Computed values

1. amorphous InGaZnO4, O atom (bonded to 3 In; 3.43 Å from the defect) at an O vacancy holding two H (charge +2; as one H on metal and a hydroxyl; the missing O was bonded to 1 In, 1 Ga and 1 Zn; nearest metals Zn at 1.9 Å, Ga at 2.0 Å, In at 2.5 Å, Ga at 2.7 Å and Ga at 3.1 Å): HSE06 on r2SCAN geometries (remark: such values missed their lab check; a learned potential made the glass) ¹⁷O C_Q 5.06 MHz